Simulation summary

Within ωB97X-D3(BJ), gaseous PdF2 (name: palladium difluoride) (remark: a ground state's spin is unsure) is found to have a distance from the palladium centre to a ligand fluorine atom of 1.872 angstrom and a F-Pd-F bond angle of 180 degrees.